Simulation summary

Compound & Space group & System & Theory & Remark & Maximum site-projected spin moment [μ_B] \\
\hline
copper(II) tantalate & Imm2 & - & N12 & - & 0.524 \\
Sb1 Te1 U1(1 0 0) surface & P4/nmm & t_film = 6.4 Å & HSE03 & - & 2.565 \\
Mo2 Se5 Te1 V1 & - & Al(Mo) (next to 4 Se and 2 Te) in a sheet, substituted fraction x = 1/6 & DFT (PBEsol) & - & 0.000 \\
Mn5 Ni6 Pt1 & Pmmm & Oᵢ⁰, 24-atom supercell & HSE06 hybrid DFT & doubtful: the result may have an error that comes from the set-up or the analysis & 3.906 \\
Ti3Cr2C2N3 & R-3m & - & HSEsol & - & 2.479 \\
Fe1 K1 Mo2 O8 & P3̄m1 & - & vdW-DF2 & - & 3.969 \\
Co2 Rb2 Rh1 S4(1 1 0) surface & Fmmm & t_film = 7.4 Å & r2SCAN meta-GGA & - & 1.755 \\
I6 Mn1 Sb1 Tl1(112̄0) surface & P312 & t_film = 7.5 Å & HISS & - & 4.657 \\